[transition-state theory on r2SCAN+rVV10] amorphous SiO₂ with a surface OH concentration of 4.1 per nm², reaction O-H* + O-TaCl4* → (O)2TaCl3* + HCl (later ligand exchange; following O-H* + TaCl5 → O-TaCl4* + HCl; the grafted Ta is bonded to one O and one OH of the surface), surface cell area 1.45 nm² (remark: this method missed its lab check on barriers; a higher saddle may lie on the way; one patch of a glass that a learned potential made; the products lie above the transition state; the saddle may be that of another motion): lg(k/s⁻¹) at 100 °C = 7.4, lg(k/s⁻¹) at 200 °C = 8.5, lg(k/s⁻¹) at 300 °C = 9.2, lg(k/s⁻¹) at 400 °C = 9.8
[transition-state theory on ωB97M-V//r2SCAN+rVV10] Si(111) covered by 1 ML H (one per top Si atom), etch step (*Si)SiHF2 → *SiH + SiF2(g) (SiF2 leaving), surface unit cell of 1.15 nm² (remark: r2SCAN+rVV10 missed its lab check on barriers): log10[k(25 °C)/s⁻¹] for crossing the barrier = -26.1, log10[k(250 °C)/s⁻¹] for crossing the barrier = -9.3, log10[k(600 °C)/s⁻¹] for crossing the barrier = -0.4